First-principles data

When a neutral H vacancy in K2CdAsH [P21/m] (30-atom cell) is calculated with BLYP+D3, the net spin magnetisation per cell is 1 μ_B and the largest local magnetic moment (spin contribution) is 0.246 μ_B. We ran hybrid DFT (HSE06) on a neutral H interstitial in CsFeF3 [Pm-3m] (35-atom cell) and found that its net spin magnetisation per cell is 29 μ_B and its largest local magnetic moment (spin contribution) is 3.624 μ_B. When a neutral In-site vacancy (site 2 of 8) in ordered InAs₀.₃₇₅Sb₀.₆₂₅ [No. 160] (48-atom supercell) is calculated with DFT (LDA) (remark: doubtful: the moment doesn't fit the electron count, so bands are partly filled on this k-mesh), the net spin magnetisation per cell is 0.611 μ_B and the largest local magnetic moment (spin contribution) is 0.099 μ_B. We ran TASK on a neutral O-site vacancy (site 3 of 8) in Na₂Te₃Mo₃O₁₆ [No. 5] (24-atom supercell) and found that its net spin magnetisation per cell is 1.999 μ_B and its largest local magnetic moment (spin contribution) is 0.939 μ_B. When a neutral interstitial H atom in K₂RuF₂Cl₄ [No. 12] (36-atom supercell) is calculated with N12, the net spin magnetisation per cell is 9.001 μ_B and the largest local magnetic moment (spin contribution) is 1.546 μ_B. When In substituting for Ir (site 3 of 4) in monoclinic BaIrO3 [C2/m] (1 in 6) is calculated with HISS, the net spin magnetisation per cell is 4 μ_B and the largest local magnetic moment (spin contribution) is 0.971 μ_B. When a substitutional B impurity at the Si site (site 3 of 4) in silica [No. 14] (1 of 16 replaced) is calculated with DFT (LDA), the net spin magnetisation per cell is 1 μ_B and the largest local magnetic moment (spin contribution) is 0.289 μ_B. We ran DFT (r2SCAN) on Fe substituting for Cu (site 1 of 3) in gamma-CuMoO4 [P-1] (1 in 6) (remark: doubtful) and found that its net spin magnetisation per cell is 9 μ_B. We ran AM05 on a substitutional I impurity at the Se site (next to 3 Cr and 1 Cu) in CuCr₄AlSe₈ [No. 216] (12.5% I doping) and found that its net spin magnetisation per cell is 12.97 μ_B and its largest local magnetic moment (spin contribution) is 3.408 μ_B. We ran rMS-RPBEl on Mg substituting for Li (4-fold site) in K2Li3I5 [C2/m] (1 in 9) and found that its net spin magnetisation per cell is 0.997 μ_B and its largest local magnetic moment (spin contribution) is 0.162 μ_B. We ran r²SCAN+rVV10 on Ga substituting for Zr in ZrSiO4 [I41/amd] (1 in 6) (remark: doubtful: the moment doesn't fit the electron count, so bands are partly filled on this k-mesh) and found that its net spin magnetisation per cell is 0.768 μ_B and its largest local magnetic moment (spin contribution) is 0.059 μ_B. When a substitutional Cu impurity at the Ni site in Rb₂NiF₄ [No. 139] (1 of 4 replaced) is calculated with DFT (r2SCAN), the net spin magnetisation per cell is 1 μ_B and the largest local magnetic moment (spin contribution) is 1.724 μ_B.